First-principles data

Formula; Case; Theory; Interatomic distance R(Mn-C) of the cleaving bond [Å]; MBO of the breaking Mn–C bond; Interatomic distance R(H-S) of the cleaving bond [Å]; MBO of the breaking H–S bond; Incipient Mn–S bond distance [Å]; MBO of the forming Mn–S bond
transition state of the gas-phase protolysis MnCp2 + CH3SH → Mn(CH3S)Cp + CpH; sextet path; ωB97X-D3(BJ); 2.47; 0.67; 1.67; 0.46; 2.41; 0.66